First-principles data

HSE06@PBE run on monoclinic hafnium(IV) oxide, (001) in-plane biaxial strain of -2% finished: calculated band gap = 5.99 eV [measured: unstrained HfO2 (monoclinic, P21/c): band gap = 5.7 eV]